zinc-blende-type AlN alloyed with Be and Hf at cation fractions of 16.7% and 16.7%, respectively (zero external stress, random alloy modelled by one Al₃₂Be₈Hf₈N₄₈ SQS) was studied in r2SCAN+rVV10, where its volume per cation site equals 21.38 Å³.
tetragonal (P42/nmc) ZrO2 with La on 12.5% of the cation sites and compensating vacancies on 3.12% of the O sites, with the dopants clustered on neighbouring sites (relaxed lattice, Zr₂₈La₄O₆₂ simulation cell) was studied in r2SCAN+rVV10 (remark: the tetragonal cell is distorted, and is tetragonal only on average), where its volume per cation site equals 35.04 Å³.
Within r2SCAN+rVV10, antipolar orthorhombic (Pbca) HfO2 with Be on 3.12% of the cation sites and compensating vacancies on 1.56% of the O sites (stress-free, one quasi-random Hf31BeO63 cell) is found to have a volume per cation site of 32.85 Å³.
layered hexagonal GaN alloyed with Mg and Nb (4.17% and 2.08% of the cation sublattice, respectively), flat layers imposed (zero external stress, random alloy modelled by one Ga₄₅Mg₂NbN₄₈ SQS) was studied in r2SCAN+rVV10, where its volume per cation site equals 22.33 Å³ and its c/a ratio equals 1.414.
layered hexagonal (held flat) ZnO with uncompensated vacancies on 6.25% of the O sites (stress-free, Zn48O45 cell) was studied in r2SCAN+rVV10, where its volume per cation site equals 22.01 Å³ and its c/a ratio equals 1.330.
Within r2SCAN+rVV10, polar orthorhombic (Pca21) ZrO2 with V on 12.5% of the cation sites and compensating vacancies on 3.12% of the cation sites (stress-free, one quasi-random Zr27V4O64 cell) is found to have a volume per cation site of 33.85 Å³ and a mean polar displacement of the anions from their fluorite sites of 0.202 Å.
vacancy-compensated Ca-doped Pca2₁ HfO₂, Ca on 6.25% of cation sites and vacancies on 3.12% of O sites ((001) epitaxial film, -2% biaxial strain, alloy modeled by one Hf₃₀Ca₂O₆₂ SQS) was studied in r2SCAN+rVV10, where its volume per cation site equals 32.58 Å³, its mean polar displacement of the anions from their fluorite sites equals 0.279 Å and its mean in-plane stress (positive if tensile) equals -9.5 GPa.
Within r2SCAN+rVV10, AlN (wurtzite), Sc content 41.7% of cation sites (biaxially strained (0%) (0001) film, single Al₂₈Sc₂₀N₄₈ SQS, coherent polarization reversal through the layered hexagonal phase) is found to have a volume per cation site (at the transition state) of 21.25 Å³, a c/a ratio (at the transition state) of 1.356 and a theoretical band gap (at the transition state) of 1.54 eV.
wurtzite AlN with Lu on 8.33% of the cation sites ((0001) film at 0% biaxial strain, one quasi-random Al44Lu4N48 cell) was studied in r2SCAN+rVV10, where its volume per cation site equals 21.61 Å³, its c/a ratio equals 1.587, its mean internal parameter u equals 0.3841 and its mean in-plane stress (positive if tensile) equals 0.0 GPa.
Within r2SCAN+rVV10, Gd- and Ta-codoped o-ZrO₂ (Pca2₁), Gd at 12.5% and Ta at 12.5% of the cation sublattice (no applied stress, one quasirandom Zr₂₄Gd₄Ta₄O₆₄ supercell, single-domain homogeneous reversal by way of the T phase (P4_2/nmc)) (remark: 4f levels left out) is found to have a volume per cation site (at the transition state) of 34.59 Å³ and a theoretical band gap (at the transition state) of 4.23 eV.
polar orthorhombic (Pca21) HfO2 with Y on 12.5% of the cation sites and compensating vacancies on 3.12% of the O sites, with the dopants filling adjacent cation planes in turn, normal to the polar phase's a axis (stress-free, Hf28Y4O62 cell, uniform polarization reversal with oxygen crossing the cation planes, through Pbcm) was studied in r2SCAN+rVV10, where its volume per cation site (at the transition state) equals 33.48 Å³ and its theoretical band gap (at the transition state) equals 3.95 eV.
Y- and Nb-codoped o-ZrO₂ (Pca2₁), Y at 3.12% and Nb at 3.12% of the cation sublattice (fully relaxed, one Zr₃₀YNbO₆₄ SQS, lowest unconstrained polarization switching pathway found for 32 f.u.) was studied in r2SCAN+rVV10, where its volume per cation site (at the transition state) equals 34.01 Å³ and its theoretical band gap (at the transition state) equals 3.82 eV.
rock-salt GaN doped with 25 at.% Lu (cation basis) (zero external stress, random alloy modelled by one Ga₃₆Lu₁₂N₄₈ SQS) was studied in r2SCAN+rVV10, where its volume per cation site equals 20.90 Å³.
12.5 cat% Al-doped t-ZrO₂ (P42/nmc) with charge-compensating vacancies on 3.12% of the oxygen sites and dopants filling, one after another, neighboring cation layers normal to the polar-phase b axis (relaxed lattice, Zr₂₈Al₄O₆₂ simulation cell) was studied in r2SCAN+rVV10, where its volume per cation site equals 32.80 Å³.
layered hexagonal AlN doped with 25 cat% Y, held flat (zero external stress, random alloy modelled by one Al₃₆Y₁₂N₄₈ SQS) was studied in r2SCAN+rVV10, where its volume per cation site equals 23.08 Å³ and its c/a ratio equals 1.293.
Within r2SCAN+rVV10, magnesium- and germanium-codoped wurtzite GaN, with 16.7% and 16.7% of cation sites occupied, respectively (zero external stress, random alloy modelled by one Ga₃₂Mg₈Ge₈N₄₈ SQS) is found to have a volume per cation site of 22.94 Å³, a c/a ratio of 1.621 and a mean internal parameter u of 0.3778.
zinc- and tantalum-codoped wurtzite GaN, with 33.3% and 16.7% of cation sites occupied, respectively (zero external stress, random alloy modelled by one Ga₂₄Zn₁₆Ta₈N₄₈ SQS) was studied in r2SCAN+rVV10, where its volume per cation site equals 23.94 Å³, its c/a ratio equals 1.598 and its mean internal parameter u equals 0.3814.
Within r2SCAN+rVV10, layered hexagonal Al₀.₆₇Sc₀.₃₃N alloyed with Mg and Ti (8.33% and 8.33% of the cation sublattice, respectively), flat layers imposed (zero external stress, random alloy modelled by one Al₂₄Sc₁₆Ti₄Mg₄N₄₈ SQS) is found to have a volume per cation site of 22.41 Å³ and a c/a ratio of 1.243.
Within r2SCAN+rVV10, calcium- and tantalum-codoped wurtzite AlN, with 16.7% and 8.33% of cation sites occupied, respectively (fully relaxed, one Al₃₆Ca₈Ta₄N₄₈ SQS, lowest unconstrained polarization switching pathway found for 48 f.u.) is found to have a volume per cation site (at the transition state) of 23.66 Å³, a c/a ratio (at the transition state) of 1.597 and a theoretical band gap (at the transition state) of 2.29 eV.
Within r2SCAN+rVV10, vacancy-compensated Sr-doped Pca2₁ HfO₂, Sr on 3.12% of cation sites and vacancies on 1.56% of O sites (Hf₃₁SrO₆₃ SQS (one configuration), (111) film strained biaxially by -3%, collective polarization reversal, o-t-o path) (remark: the tetragonal structure is no minimum here, so the path may pass by others) is found to have a volume per cation site (at the transition state) of 32.79 Å³ and a theoretical band gap (at the transition state) of 3.99 eV.
Within r2SCAN+rVV10, rock-salt GaN doped with 8.33 at.% Sb (cation basis) (zero external stress, random alloy modelled by one Ga₄₄Sb₄N₄₈ SQS) is found to have a volume per cation site of 19.79 Å³.
Within r2SCAN+rVV10, magnesium- and tantalum-codoped wurtzite AlN, with 16.7% and 8.33% of cation sites occupied, respectively ((0001) film, +3% biaxial strain, one Al₃₆Mg₈Ta₄N₄₈ SQS, lowest-barrier unconstrained switching path found, 48 f.u.) is found to have a volume per cation site (at the transition state) of 22.63 Å³, a c/a ratio (at the transition state) of 1.487 and a theoretical band gap (at the transition state) of 2.43 eV.
wurtzite GaN with Li on 12.5% of the cation sites and Si on 25% of the cation sites (stress-free, one quasi-random Ga30Si12Li6N48 cell) was studied in r2SCAN+rVV10, where its volume per cation site equals 21.29 Å³, its c/a ratio equals 1.627 and its mean internal parameter u equals 0.3768.
Al₀.₆₇Sc₀.₃₃N (wurtzite), B content 16.7% of cation sites (biaxially strained (-2%) (0001) film, single Al₂₄Sc₁₆B₈N₄₈ SQS, coherent polarization reversal through the layered hexagonal phase) was studied in r2SCAN+rVV10, where its volume per cation site (at the transition state) equals 20.55 Å³, its c/a ratio (at the transition state) equals 1.513 and its theoretical band gap (at the transition state) equals 1.82 eV.
tetragonal-phase HfO₂ with space group P42/nmc (in-plane lattice fixed to the polar phase's (111) plane at 0% biaxial strain, most stable orientation of this phase) was studied in r2SCAN+rVV10, where its volume per cation site equals 32.97 Å³ and its mean in-plane stress (positive if tensile) equals -0.1 GPa.
vacancy-compensated Y-doped Pca2₁ HfO₂, Y on 6.25% of cation sites and vacancies on 1.56% of O sites ((001) epitaxial film, +2% biaxial strain, alloy modeled by one Hf₃₀Y₂O₆₃ SQS) was studied in r2SCAN+rVV10, where its volume per cation site equals 34.44 Å³, its mean polar displacement of the anions from their fluorite sites equals 0.252 Å and its mean in-plane stress (positive if tensile) equals 8.4 GPa.
B1-phase AlN with Mg occupying 33.3% and V occupying 16.7% of cation sites (zero external stress, random alloy modelled by one Al₂₄Mg₁₆V₈N₄₈ SQS) was studied in r2SCAN+rVV10, where its volume per cation site equals 17.86 Å³.
zinc- and silicon-codoped wurtzite Al₀.₇₅Sc₀.₂₅N, with 4.17% and 4.17% of cation sites occupied, respectively (zero external stress, random alloy modelled by one Al₃₂Sc₁₂Si₂Zn₂N₄₈ SQS) was studied in r2SCAN+rVV10, where its volume per cation site equals 22.43 Å³, its c/a ratio equals 1.555 and its mean internal parameter u equals 0.3903.
Within r2SCAN+rVV10, Te-doped tetragonal ZrO₂ (P42/nmc) with 6.25% of the cation sites substituted (zero external stress, random alloy modelled by one Zr₃₀Te₂O₆₄ SQS) is found to have a volume per cation site of 34.08 Å³.
Within r2SCAN+rVV10, ZrO₂ (Pca2₁) doped with Ce at 6.25% of the cation sublattice (Zr₃₀Ce₂O₆₄ SQS (one configuration), (111) film strained biaxially by +3%, collective polarization reversal, o-t-o path) (remark: the tetragonal structure is distorted) is found to have a volume per cation site (at the transition state) of 35.41 Å³ and a theoretical band gap (at the transition state) of 2.42 eV.
layered hexagonal AlN alloyed with Li and V (16.7% and 16.7% of the cation sublattice, respectively), flat layers imposed (zero external stress, random alloy modelled by one Al₃₂Li₈V₈N₄₈ SQS) was studied in r2SCAN+rVV10 (remark: an electronic state is unsure), where its volume per cation site equals 19.67 Å³, its c/a ratio equals 1.250 and its net spin moment of the cell (from a start with parallel spins) equals 2 μB.
Within r2SCAN+rVV10, ZrO₂ with the monoclinic P21/c structure and 12.5% cationic substitution by Ce (epitaxially strained to the (111) plane of the polar phase at +2% biaxial strain, in its own lowest-energy orientation, single Zr₂₈Ce₄O₆₄ SQS) is found to have a volume per cation site of 34.92 Å³ and a mean in-plane stress (positive if tensile) of -1.0 GPa.